{"compound": "aqueous [Zr(C2H4NO2)(OH)4]⁻", "system": "distorted octahedral, singlet, ligand bound by 1 amine N and 1 carboxyl O; ligand, in any protonation state: glycinate", "method": "B3LYP-D4/C-PCM with no outer waters", "bond length r(Zr–O) to the ligand's carboxyl group [Å]": 2.243, "zirconium–amine nitrogen bond length [Å]": 2.442, "shortest Zr–O(hydroxo) bond distance [Å]": 2.037, "maximum Zr–OH bond distance [Å]": 2.059}